First-principles data

P3W2 [C2/m, No. 12], (001) surface plane, d_slab = 7.6 Å by HSE12s => E_vac − EF 4.8 eV
Cu2SeSiTe2 [Cmc2_1, No. 36], (110) surface plane, d_slab = 12.1 Å by WC => calculated direct band gap 0.553 eV
ordered Hg0.75Zn0.25Se [I-42m, No. 121], (100) surface plane, d_slab = 12.0 Å by hybrid DFT (HSE06) => electron affinity (EA) 5.3 eV
HgZn5S6 [P3m1], P substituting for S (site 5 of 6), 1 in 24 by DFT (r2SCAN) => substitution energy E_sub 2.4 eV
Rh2Ti [Cmmm, No. 65], (100) surface plane, d_slab = 7.6 Å by DFT (r2SCAN) => E_vac − EF 4.5 eV
ordered CdS0.2Te0.8 [Cm, No. 8], neutral hydrogen interstitial, supercell of 30 atoms by r2SCAN+D4 => calculated largest energy gap near the Fermi level 1.029 eV, calculated energy gap between occupied and unoccupied states 0.000 eV
AuNiPdSn2 [P3m1, No. 156], (11-20) surface plane, d_slab = 4.4 Å by hybrid DFT (HSE06) => DOS near EF (about ±0.2 eV) 0.384 states/eV per atom
InNY2 [Cmcm, No. 63] by r2SCAN+D3(BJ) => V/N 20 Å3/atom
Pt5S8Se2 [P-3m1], Sb substituting for Se, 1 in 6 by r2SCAN+D3(BJ) => a-axis lattice constant 3.600 Å, unit-cell parameter c 25.00 Å, average distance from the dopant site to its 3 nearest neighbors 2.617 Å, atomic volume change ΔΩ/Ω0 -1.811 %
AsPt5Zr [P4/mmm, No. 123], substitutional silicon on the arsenic site, sublattice concentration 1/4 by DFT (r2SCAN) => a-axis lattice constant 4.028 Å, unit-cell parameter c 7.094 Å, average distance from the dopant site to its 8 nearest neighbors 2.497 Å, atomic volume change ΔΩ/Ω0 -1.198 %
Mo2SiGe3 [Cm], (010) surface, 4.9 Å film by DFT (r2SCAN) => surface energy 2.0 J/m2
PbB2ZrO6 [R-3] by hybrid DFT (HSE06) => a-axis lattice constant 5.063 Å, unit-cell parameter c 16.85 Å
B2FeNi3 [C2, No. 5], substitutional zinc on the nickel site (next to 4 B, 4 Fe and 7 Ni), dopant: Zn, 8.33% by DFT (r2SCAN) => DOS near EF (about ±0.4 eV) 0.515 states/eV per atom, electron spin polarization in an energy window around EF -31.85 %, total magnetic moment per cell 10.99 μ_B, max. atomic spin moment ms 2.634 μ_B
CoPd2 [C2/m, No. 12], (001) surface plane, d_slab = 11.9 Å by DFT (r2SCAN) => DOS near EF (about ±0.2 eV) 0.753 states/eV per atom, electron spin polarization in an energy window around EF -66.58 %, max. atomic spin moment ms 2.271 μ_B
BaO7SrTa2 [Immm, No. 71], substitutional nitrogen on the oxygen site (site 4 of 5), sublattice concentration 1/28 by HSEsol => calculated largest energy gap near the Fermi level 2.308 eV, calculated energy gap between occupied and unoccupied states 2.308 eV, total magnetic moment per cell 1 μ_B, max. atomic spin moment ms 0.669 μ_B
CoNiZr4 [Cmme, No. 67] by DFT (r2SCAN) => V/N 18 Å3/atom
cinnabar-type HgTe, substitutional manganese on the mercury site, sublattice concentration 1/12 by LDA+U => total magnetic moment per cell 5.001 μ_B, max. atomic spin moment ms 4.510 μ_B
TaTe8V3 [P-6m2, No. 187], neutral missing tellurium atom (site 2 of 4), supercell of 36 atoms by PBEsol+DMFT => largest local d moment surviving at long times in the paramagnet 0.929 μ_B, highest instantaneous on-site magnetic moment of the d electrons 2.091 μ_B
AlHf6Mo [I4/mmm, No. 139], (100) surface plane, d_slab = 6.8 Å by HSEsol => calculated band-gap energy 0.0 eV
LuPd2Si2 [I4/mmm] by vdW-DF-cx => DOS near EF (about ±0.4 eV) 0.488 states/eV per atom
BIr [P-6m2, No. 187], substitutional chlorine on the boron site, sublattice concentration 1/18 by DFT (r2SCAN) => DOS near EF (about ±0.4 eV) 0.299 states/eV per atom
NaCl-type GaN, substitutional chromium on the gallium site, sublattice concentration 1/27 by DFT (r2SCAN) => total magnetic moment per cell 3 μ_B, max. atomic spin moment ms 2.651 μ_B
AgCl6CsSn [P312, No. 149], (11-20) surface plane, d_slab = 13.6 Å by HSEsol => calculated band-gap energy 3.0 eV
MgTe [R-3m, No. 166] by HSE12 => calculated band-gap energy 3.1 eV; vs experiment: MgTe (phase not stated): band gap 3.5 eV (approximate value)
YAu2Ga2 [I4/mmm], Zn substituting for Ga, 1 in 10 by hybrid DFT (HSE06) => DOS near EF (about ±0.4 eV) 0.403 states/eV per atom
Nb4Mo3Cr [P4/mmm], V substituting for Nb (8-fold site), 1 in 16 by DFT (r2SCAN) => DOS near EF (about ±0.4 eV) 0.788 states/eV per atom
FeRhTi4 [P4/mmm, No. 123] by WC => calculated band-gap energy 0.0 eV
Ni4Sb3SnSr2 [P-4m2, No. 115], neutral antisite nickel on the antimony sublattice (4-fold site), supercell of 30 atoms by DFT (PBEsol) => DOS near EF (about ±0.4 eV) 0.680 states/eV per atom
GaInNSb [Pmn2_1, No. 31], substitutional oxygen on the nitrogen site, sublattice concentration 1/8 by MACE-MPA-0 (machine-learned potential) => substitution energy E_sub -2.7 eV
CrRh [P4/mmm, No. 123], (110) surface plane, d_slab = 9.2 Å by HISS => DOS near EF (about ±0.2 eV) 0.417 states/eV per atom, electron spin polarization in an energy window around EF 61.86 %, max. atomic spin moment ms 4.017 μ_B
M'-LuTaO4 [P2/c], Hf substituting for Lu, 1 in 4 by r2SCAN+rVV10 (remark: doubtful: it includes the strain energy of another functional's geometry) => substitution energy E_sub 2.1 eV
PtSSe [P3m1, No. 156], substitutional phosphorus on the sulfur site (site 3 of 4), dopant: P, 25% by r2SCAN+rVV10 => a-axis lattice constant 3.659 Å, unit-cell parameter c 20.02 Å, average distance from the dopant site to its 3 nearest neighbors 2.376 Å, atomic volume change ΔΩ/Ω0 -3.472 %